[DD-RSH-CAM] orthorhombic AlCl₄Cs in Pnma, no. 62, neutral aluminum vacancy (V_Al), periodic cell with 24 atoms: total spin magnetic moment of the cell = 1 Bohr magnetons, largest local spin magnetic moment μ_spin = 0.404 Bohr magnetons
[GGA-PBEsol] tetragonal RhTa in P4/mmm, no. 123: Debye characteristic temperature from elastic data = 332.4 K
[MACE-MPA-0 (machine-learned potential)] PtNiSb4 in P2/m (remark: without LO-TO splitting): top zone-centre optical mode = 233 cm^-1
[r²SCAN] monoclinic CoCr₂Se₄ in C2/m, no. 12, (001) surface plane, thickness t = 5.4 Å: theoretical E_gap = 0.0 eV